Computed values

1. 3C-GaP, Pd-for-Ga substitution, chemical potentials referenced to the elemental phases: rev-vdW-DF2 with HSE06 band edges (remark: not checked against measurements) E_form (EF at midgap) 1.67 eV, stable charge state q at midgap EF -1 e
2. La on a Hf site at the (011) twin boundary of monoclinic HfO₂, charge -1, GB area of 1.13 nm² per solute atom: DD-PBE0 (remark: not checked against measurements; no finite-size charge correction; the two grains differ in potential) E_seg at the most stable segregation site, relative to a substitutional site in bulk HfO₂ (negative if bound) -1.41 eV
3. α-cristobalite SiO₂(101) surface with 4.9 single silanol groups per nm², band of the O-H stretch of weakly hydrogen-bonded OH bonded to Si (the highest in wavenumber of 3 such; 2 modes per cell) at the reacting site after the step Hf-O-H* + ZrCl4 → Hf-O-ZrCl3* + HCl (earlier: HfCl4 binds at O-H and loses Cl as HCl, then H2O replaces the grafted group's Cl with OH, releasing HCl (three times)), A_cell = 1.6 nm²: rev-vdW-DF2 (remark: not checked against measurements; the product may have lower forms) infrared band strength per cell for out-of-plane polarisation 23 km/mol
4. short-circuited W(110)/Pca2_1-ZrO₂(001)/W(110) heterostructure, 8 cation planes thick, bcc W strained to fit the film, abrupt single-domain model, polarization counted from cubic fluorite, with 1/2 O added for each outermost cation at its top interface: r2SCAN+rVV10 (remark: not checked against measurements; such voltages were far off in lab checks, mostly with the wrong sign) built-in potential difference at zero D field (electron SBH, top minus bottom) -0.33 V